{"compound": "NiSi2", "space_group": "Fm-3m", "system": "Ga on Ni's site", "method": "DFT-PBEsol", "remark": "not checked against measurements", "V_rel [Å3]": 13.9, "slope of the defect formation energy versus biaxial strain in the (001) plane (tensile positive) [meV/%]": -80, "strain derivative of the defect formation energy under uniaxial tension along [100] [meV/%]": -23}
{"compound": "3C-carborundum", "space_group": "F-43m", "system": "interstitial B, ground-state configuration along the migration path", "method": "DFT-PBEsol", "remark": "not checked against measurements", "defect relaxation volume in charge state +3 at EF = E_VBM [Å3]": 2.0, "defect relaxation volume in charge state +3 at EF = E_CBM [Å3]": 0.1}
{"compound": "B2 NiAl", "space_group": "Pm-3m", "system": "Be on Ni's site", "method": "DFT-r2SCAN", "remark": "not checked against measurements", "V_rel [Å3]": -0.1, "slope of the defect formation energy versus biaxial strain in the (001) plane (tensile positive) [meV/%]": 1, "strain derivative of the defect formation energy under uniaxial tension along [100] [meV/%]": 0}
{"compound": "θ-aluminium oxide", "space_group": "C2/m", "system": "Ga dopant on an Al site, charge-state-specific ground-state geometry", "method": "DFT-HSE06", "remark": "not checked against measurements", "defect relaxation volume for q = 0 [Å3]": 2.4, "strain derivative of the formation energy in charge state 0 under tensile biaxial strain in the (001) plane [meV/%]": -42, "∂E_form/∂ε for [100] uniaxial loading with free lateral relaxation, tensile strain positive, charge 0 [meV/%]": -11}
{"compound": "cubic indium sesquioxide", "system": "F dopant on an O site paired with a C dopant on an O site, charge-state-specific ground-state geometry", "method": "DFT-r2SCAN", "remark": "the pair may not be bound; not checked against measurements", "defect relaxation volume in charge state +3 at EF = E_VBM [Å3]": 15.9, "defect relaxation volume in charge state +3 at EF = E_CBM [Å3]": 32.1, "minimum dE_f/dε over defect orientations for biaxial tensile strain in the (001) plane, q = +3, EF at the VBM [meV/%]": -264, "maximum dE_f/dε over defect orientations for biaxial tensile strain in the (001) plane, q = +3, EF at the VBM [meV/%]": -71, "dE_f/dε for uniaxial stress ∥ [110] (ε > 0 in tension, q = +3, EF = E_VBM, min. over orientations) [meV/%]": -97, "max. dE_f/dε over orientations (uniaxial stress ∥ [110], tensile ε > 0, q = +3, EF = E_VBM) [meV/%]": 33}
{"compound": "magnesium monoxide", "space_group": "Fm-3m", "system": "Fe dopant on a Mg site, charge-state-specific ground-state geometry", "method": "DFT-r2SCAN", "remark": "not checked against measurements", "defect relaxation volume for q = 0 [Å3]": 1.8}
{"compound": "rhodium monosilicide", "space_group": "P2_13", "system": "antisite–interstitial pair (Si_Rh + Rh_i), most stable of the geometries considered", "method": "DFT-r2SCAN", "relaxation volume in a 128-site supercell [Å3]": 22.8, "Bader charge of the Si antisite atom [e]": 0.95, "Bader charge on the interstitial Rh atom [e]": -2.02}
{"compound": "wurtzite GaN", "space_group": "P63mc", "system": "Ca on Ga's site next to a vacancy of Ga, in the lowest form on its migration path", "method": "DFT-HSE06", "remark": "the pair may not be bound; a rival form or path lies close; not checked against measurements", "defect relaxation volume in charge state -4 at EF = E_VBM [Å3]": 17.3, "defect relaxation volume in charge state -4 at EF = E_CBM [Å3]": -7.1}
{"compound": "low quartz (silicon(IV) oxide)", "system": "vanadium dopant on a Si site, charge-state-specific ground-state geometry", "method": "DD-r2SCAN", "remark": "not checked against measurements", "defect relaxation volume in charge state +1 at EF = E_VBM [Å3]": 3.3, "defect relaxation volume in charge state +1 at EF = E_CBM [Å3]": 23.9, "linear strain dependence of the formation energy under in-plane biaxial tension on (001), defect charge +1, Fermi level pinned at the valence band edge [meV/%]": -6, "dE_f/dε for uniaxial stress ∥ [100] (ε > 0 in tension, q = +1, EF = E_VBM, min. over orientations) [meV/%]": -6, "max. dE_f/dε over orientations (uniaxial stress ∥ [100], tensile ε > 0, q = +1, EF = E_VBM) [meV/%]": 5}
{"compound": "anatase TiO2", "space_group": "I41/amd", "system": "interstitial Al, in the lowest form on its migration path", "method": "DFT-HSE06", "remark": "not checked against measurements", "defect relaxation volume in charge state +3 at EF = E_VBM [Å3]": 10.4, "defect relaxation volume in charge state +3 at EF = E_CBM [Å3]": 9.8}
{"compound": "fcc metallic rhodium", "system": "Pd–vacancy pair, ground-state configuration along the migration path", "method": "DFT-r2SCAN", "remark": "a rival form or path lies close; the same calculation in PBEsol missed its lab check", "V_rel [Å3]": -3.8}
{"compound": "elemental tantalum", "space_group": "Im-3m", "system": "interstitial Cl", "method": "DFT-r2SCAN", "relaxation volume in a 216-site supercell [Å3]": 18.9, "distance from the point-defect atom to the closest tantalum atom [Å]": 2.23, "Bader charge of the Cl defect atom [e]": -1.34}
{"compound": "HfO2", "space_group": "Pca21", "system": "C on O's site next to F on O's site, in its lowest form at each charge", "method": "DFT-r2SCAN", "remark": "not checked against measurements", "defect relaxation volume in charge state +1 at EF = E_VBM [Å3]": 6.9, "defect relaxation volume in charge state +1 at EF = E_CBM [Å3]": 8.7, "linear strain dependence of the formation energy under in-plane biaxial tension on (001), defect charge +1, Fermi level pinned at the valence band edge [meV/%]": -87, "formation energy strain slope, uniaxial tension ∥ [100], q = +1, EF − E_VBM = 0 [meV/%]": 26}
{"compound": "Mo", "space_group": "Im-3m", "system": "Cu on Mo's site next to a vacancy of Mo, in the lowest form on its migration path", "method": "DFT-PBEsol", "remark": "this method missed its lab check", "V_rel [Å3]": -8.9}
{"compound": "indium gallium zinc oxide", "space_group": "P2/m", "system": "N dopant on an O site paired with a F dopant on an O site, cation-ordered cell, minimum-energy defect configuration for every charge state", "method": "DFT-r2SCAN", "remark": "not checked against measurements", "defect relaxation volume for q = 0 [Å3]": 2.8, "strain derivative of the formation energy in charge state 0 under tensile biaxial strain in the (001) plane [meV/%]": -50, "∂E_form/∂ε for [100] uniaxial loading with free lateral relaxation, tensile strain positive, charge 0 [meV/%]": -28}
{"compound": "monoclinic zirconium oxide", "system": "Mn dopant on a Zr site, charge-state-specific ground-state geometry", "method": "DD-r2SCAN", "remark": "not checked against measurements", "defect relaxation volume in charge state -2 at EF = E_VBM [Å3]": 4.8, "defect relaxation volume in charge state -2 at EF = E_CBM [Å3]": 4.1}
{"compound": "2H-aluminium nitride", "system": "Li dopant on an Al site paired with a C dopant on a N site, charge-state-specific ground-state geometry", "method": "DFT-r2SCAN", "remark": "the pair may not be bound; not checked against measurements", "defect relaxation volume in charge state -3 at EF = E_VBM [Å3]": 9.6, "defect relaxation volume in charge state -3 at EF = E_CBM [Å3]": -10.6, "linear strain dependence of the formation energy under in-plane biaxial tension on (001), defect charge -3, Fermi level pinned at the valence band edge [meV/%]": -606, "formation energy strain slope, uniaxial tension ∥ [100], q = -3, EF − E_VBM = 0 [meV/%]": -216}
{"compound": "hafnium(IV) silicate", "space_group": "I4_1/amd", "system": "silicon–oxygen divacancy, charge-state-specific ground-state geometry", "method": "DFT-r2SCAN", "remark": "not checked against measurements", "defect relaxation volume in charge state -2 at EF = E_VBM [Å3]": 5.6, "defect relaxation volume in charge state -2 at EF = E_CBM [Å3]": -2.4, "linear strain dependence of the formation energy under in-plane biaxial tension on (001), defect charge -2, Fermi level pinned at the valence band edge [meV/%]": -91, "dE_f/dε for uniaxial stress ∥ [100] (ε > 0 in tension, q = -2, EF = E_VBM, min. over orientations) [meV/%]": -82, "max. dE_f/dε over orientations (uniaxial stress ∥ [100], tensile ε > 0, q = -2, EF = E_VBM) [meV/%]": -5}
{"compound": "β-gallia", "space_group": "C2/m", "system": "In dopant on a Ga site, charge-state-specific ground-state geometry", "method": "DFT-r2SCAN", "remark": "not checked against measurements", "defect relaxation volume for q = 0 [Å3]": 8.6, "strain derivative of the formation energy in charge state 0 under tensile biaxial strain in the (001) plane [meV/%]": -147, "∂E_form/∂ε for [100] uniaxial loading with free lateral relaxation, tensile strain positive, charge 0 [meV/%]": -30}
{"compound": "β-trisilicon tetranitride", "system": "Ge dopant on a N site, charge-state-specific ground-state geometry", "method": "DD-r2SCAN", "remark": "not checked against measurements", "defect relaxation volume in charge state -1 at EF = E_VBM [Å3]": 12.5, "defect relaxation volume in charge state -1 at EF = E_CBM [Å3]": 10.3, "linear strain dependence of the formation energy under in-plane biaxial tension on (001), defect charge -1, Fermi level pinned at the valence band edge [meV/%]": -279, "dE_f/dε for uniaxial stress ∥ [100] (ε > 0 in tension, q = -1, EF = E_VBM, min. over orientations) [meV/%]": -242, "max. dE_f/dε over orientations (uniaxial stress ∥ [100], tensile ε > 0, q = -1, EF = E_VBM) [meV/%]": 124}
{"compound": "gold", "space_group": "Fm-3m", "system": "Sn_Au at the ISF on the (111) plane", "method": "r2SCAN (VASP)", "ΔV_rel at a site remote from the fault plane [Å3]": 5.2}
{"compound": "diamond cubic elemental silicon", "system": "interstitial vanadium, charge-state-specific ground-state geometry", "method": "DFT-HSE06", "defect relaxation volume in charge state +2 at EF = E_VBM [Å3]": 8.6, "defect relaxation volume in charge state +2 at EF = E_CBM [Å3]": 2.9, "linear strain dependence of the formation energy under in-plane biaxial tension on (001), defect charge +2, Fermi level pinned at the valence band edge [meV/%]": -66, "formation energy strain slope, uniaxial tension ∥ [110], q = +2, EF − E_VBM = 0 [meV/%]": -31}
{"compound": "hexagonal La2O3", "space_group": "P-3m1", "system": "Sb on La's site, in its lowest form at each charge", "method": "DFT-HSE06", "remark": "not checked against measurements", "defect relaxation volume in charge state -2 at EF = E_VBM [Å3]": 20.2, "defect relaxation volume in charge state -2 at EF = E_CBM [Å3]": 18.5, "linear strain dependence of the formation energy under in-plane biaxial tension on (001), defect charge -2, Fermi level pinned at the valence band edge [meV/%]": -261, "dE_f/dε for uniaxial stress ∥ [100] (ε > 0 in tension, q = -2, EF = E_VBM, min. over orientations) [meV/%]": -100, "max. dE_f/dε over orientations (uniaxial stress ∥ [100], tensile ε > 0, q = -2, EF = E_VBM) [meV/%]": -11}
{"compound": "sinoite (disilicon dinitride oxide)", "system": "Sn dopant on a Si site, charge-state-specific ground-state geometry", "method": "DD-r2SCAN", "remark": "a doubtful state; not checked against measurements", "defect relaxation volume in charge state -2 at EF = E_VBM [Å3]": 17.6, "defect relaxation volume in charge state -2 at EF = E_CBM [Å3]": -2.6, "linear strain dependence of the formation energy under in-plane biaxial tension on (001), defect charge -2, Fermi level pinned at the valence band edge [meV/%]": -254, "formation energy strain slope, uniaxial tension ∥ [100], q = -2, EF − E_VBM = 0 [meV/%]": -122}
{"compound": "germanium-I", "system": "interstitial O paired with interstitial O, charge-state-specific ground-state geometry", "method": "DFT-HSE06", "defect relaxation volume for q = 0 [Å3]": 22.3, "minimum dE_f/dε over defect orientations for biaxial tensile strain in the (001) plane, charge state 0 [meV/%]": -133, "largest (most positive or least negative) strain derivative of the formation energy among defect orientations, (001) biaxial tension, q = 0 [meV/%]": -130, "strain derivative of the defect formation energy for uniaxial stress along [110] (tensile strain positive), charge state 0, minimum over defect orientations [meV/%]": -114, "strain derivative of the defect formation energy for uniaxial stress along [110] (tensile strain positive), charge state 0, maximum over defect orientations [meV/%]": -16}
{"compound": "titanium monoaluminide", "space_group": "P4/mmm", "system": "nitrogen trapped by the aluminum vacancy, N adjacent to 1 Al and 4 Ti", "method": "DFT-r2SCAN", "remark": "run without spin, though r2SCAN would give the crystal moments; rough, from a coarse k-mesh", "V_rel [Å3]": 0.2}
{"compound": "Ti2AlC (titanium aluminum carbide)", "space_group": "P6_3/mmc", "system": "boron trapped by the titanium vacancy, nearest neighbors of B: 3 C", "method": "DFT-r2SCAN", "remark": "rough, from a coarse k-mesh", "V_rel [Å3]": -5.9}
{"compound": "bcc wolfram", "system": "Mg on a lattice site", "method": "DFT-PBEsol", "remark": "this method missed its lab check", "V_rel [Å3]": 0.3, "slope of the defect formation energy versus biaxial strain in the (110) plane (tensile positive) [meV/%]": -8, "strain derivative of the defect formation energy under uniaxial tension along [100] [meV/%]": -3}
{"compound": "Co", "space_group": "Fm-3m", "system": "Zn on Co's site", "method": "DFT-PBEsol", "remark": "the same calculation in RPBE missed its lab check", "V_rel [Å3]": 1.9, "slope of the defect formation energy versus biaxial strain in the (111) plane (tensile positive) [meV/%]": -41, "strain derivative of the defect formation energy under uniaxial tension along [100] [meV/%]": -8}
{"compound": "cubic gallium monophosphide", "system": "interstitial H paired with the P vacancy, charge-state-specific ground-state geometry", "method": "DFT-r2SCAN", "remark": "not checked against measurements", "defect relaxation volume in charge state +2 at EF = E_VBM [Å3]": 10.0, "defect relaxation volume in charge state +2 at EF = E_CBM [Å3]": 3.9, "linear strain dependence of the formation energy under in-plane biaxial tension on (001), defect charge +2, Fermi level pinned at the valence band edge [meV/%]": -63, "dE_f/dε for uniaxial stress ∥ [110] (ε > 0 in tension, q = +2, EF = E_VBM, min. over orientations) [meV/%]": -37, "max. dE_f/dε over orientations (uniaxial stress ∥ [110], tensile ε > 0, q = +2, EF = E_VBM) [meV/%]": -25}
{"compound": "boron nitride", "space_group": "F-43m", "system": "B vacancy, charge-state-specific ground-state geometry", "method": "DFT-HSE06", "remark": "not checked against measurements", "defect relaxation volume in charge state -1 at EF = E_VBM [Å3]": 1.7, "defect relaxation volume in charge state -1 at EF = E_CBM [Å3]": 1.1, "minimum dE_f/dε over defect orientations for biaxial tensile strain in the (001) plane, q = -1, EF at the VBM [meV/%]": -101, "maximum dE_f/dε over defect orientations for biaxial tensile strain in the (001) plane, q = -1, EF at the VBM [meV/%]": -48, "dE_f/dε for uniaxial stress ∥ [110] (ε > 0 in tension, q = -1, EF = E_VBM, min. over orientations) [meV/%]": -92, "max. dE_f/dε over orientations (uniaxial stress ∥ [110], tensile ε > 0, q = -1, EF = E_VBM) [meV/%]": -10}
{"compound": "Al2Y", "space_group": "Fd-3m", "system": "Y vacancy", "method": "DFT-r2SCAN", "relaxation volume in a 96-site supercell [Å3]": -5.6}